* MgPdAs (space group P63/mmc): the learned potential PET-MAD, at its own relaxed structure and not DFT's volume in a learned potential, at its own relaxed structure 17.43 Å³ per atom, formation energy in a learned potential, at its own relaxed structures -0.488 eV per atom, energy above rivals in a learned potential, at its own relaxed structures 152 meV per atom